Calculations on an In atom (bonded to 5 O; 3.51 Å from the defect) at interstitial H (charge -1; as H on metal; nearest metals Zn at 1.7 Å, Zn at 1.8 Å, Ga at 3.3 Å, In at 3.5 Å and In at 3.6 Å) in a-InGaZnO4 at a low density of 5.24 g/cm³ with LAK on r2SCAN geometries (remark: such values missed their lab check, which had only other elements; a learned potential made the glass; usually not the lowest form at this charge; includes a lasting rearrangement of the glass) yield a quadrupole coupling constant C_Q of ¹¹⁵In of -196 MHz.